| Crystal | Case | Functional | Remark | Result |
|---|---|---|---|---|
| the reaction CCHCH2CCCHCHC* → CCH2CHC* + CCHCHC* on Ir(111) | - | rev-vdW-DF2 | this method missed its lab check | activation barrier from the adsorbed reactant 1.53 eV |
| reaction Ru(Cp)* → Ru(cyclo[CCHCHCHCH])* + H* on Ru(0001) precovered with 3.9 O per nm² | surface cell area 1.02 nm² | rev-vdW-DF2 | this method missed its lab check on clean surfaces' barriers | activation barrier from the adsorbed reactant 0.95 eV; reverse activation barrier from the separately adsorbed products 0.42 eV; energy of the transition state less that on the clean surface, both relative to the gas 0.53 eV |
| the reaction AlH2(N(CH3)3)* → AlH(N(CH3)3)* + H* on Cu(111) | - | RPBE//rev-vdW-DF2 | - | activation barrier from the adsorbed reactant 0.11 eV |
| CH3CHOH(ads) → CH3CHO(ads) + H(ads) on the Mo(110) surface | - | rev-vdW-DF2 | this method missed its lab check | activation barrier from the adsorbed reactant 0.54 eV |
| CH3F* ⟶ CH3* + F* at the Ni-terminated (100) facet of δ-phase Ni2Si (lattice constants b < a < c) | - | r²SCAN+rVV10//rev-vdW-DF2 | the same calculation in rev-vdW-DF2 missed its lab check | activation barrier from the adsorbed reactant 1.14 eV; energy of the transition state relative to the gas-phase reactant 0.64 eV |
| the reaction CH3NC* → CH2NC* + H* on Rh(111) | - | r²SCAN+rVV10//rev-vdW-DF2 | the same calculation in rev-vdW-DF2 missed its lab check; the slab's lower magnetic state isn't used | activation barrier from the adsorbed reactant 0.76 eV |
| dissociation of adsorbed NiCl2 into adsorbed NiCl and Cl on the Ni/Si-terminated NiSi(111) surface | - | r²SCAN+rVV10//rev-vdW-DF2 | the same calculation in rev-vdW-DF2 missed its lab check; it probably has a faster way to split | activation barrier from the adsorbed reactant 0.25 eV; energy of the transition state relative to the gas-phase reactant -3.80 eV |
| reaction Mo(C6H6)* → Mo* + C6H6* on Si-terminated tetragonal MoSi2(112) | - | rev-vdW-DF2 | this method missed its lab check; only an estimate, as no saddle converged | activation barrier from the adsorbed reactant 2.14 eV |
| the reaction CH3NH2* → CH3NH* + H* on Al/Ir-terminated IrAl(110) | - | optB88-vdW//rev-vdW-DF2 | the same calculation in rev-vdW-DF2 missed its lab check | activation barrier from the adsorbed reactant 0.96 eV; energy of the transition state relative to the gas-phase reactant -0.15 eV |
| the reaction CH3CH2I* → CH2CH2I* + H* on W(110) | - | rev-vdW-DF2 | this method missed its lab check; further bonds break past the saddle | activation barrier from the adsorbed reactant 0.09 eV; energy of the transition state relative to the gas-phase reactant -1.26 eV |
| cleavage of bromine from surface-bound SiBr2CH3, with SiBrCH3 and Br both staying adsorbed, on TaSi2(10-12) terminated by silicon | - | rev-vdW-DF2 | this method missed its lab check | activation barrier from the adsorbed reactant 0.04 eV |